DFT results

compound & space group & system & functional & polarization extinction ratio (PER) of the wire grid at 248 nm [dB] & transmittance of the wire-grid polariser at a wavelength of 248 nm [%] \\
\hline
Pt$_{6}$HfO$_{8}$ & #225 & - & Meep, on r2SCAN with the gap of HSE06 & 30.7 & 46 \\
LiZr3TaN6 & C2 & gap: HSE06, wavelength: 248, period: 100, width: 30, height: 150 & Meep, on PBEsol with the gap of HSE06 & 45.2 & 40 \\
BaOsIrB$_{2}$ & #119 & - & Meep, on r2SCAN & 47.6 & 42 \\
Ti$_{2}$GeO$_{6}$ & #136 & - & Meep, on r2SCAN+U with the gap of HSE06 & 32.5 & 38 \\
InGaN$_{2}$ & #122 & - & Meep, on r2SCAN with the gap of HSE06 & 12.8 & 64 \\
Ba2SrOs3Ir3B6 & I-4m2 & gap: HSE06, wavelength: 248, period: 100, width: 27, height: 150 & Meep, on r2SCAN & 45.5 & 50 \\
koechlinite (Bi$_{2}$MoO$_{6}$) & - & - & Meep, on r2SCAN+U with the gap of HSE06 & 27.1 & 41 \\
CaZrN$_{2}$ & #166 & - & Meep, on r2SCAN with the gap of HSE06 & 17.8 & 50 \\
Cu$_{8}$Co$_{7}$AlO$_{16}$ & #166 & - & Meep, on r2SCAN+U with the gap of HSE06 & 48.3 & 40 \\
Li$_{2}$InGaTe$_{4}$ & #82 & - & Meep, on r2SCAN+rVV10 with the gap of HSE06 & 51.4 & 42 \\
SrPbMgMoO$_{6}$ & #82 & - & Meep, on r2SCAN with the gap of HSE06 & 25.4 & 44 \\
BaIr$_{2}$B$_{2}$ & #70 & - & Meep, on r2SCAN & 28.3 & 44 \\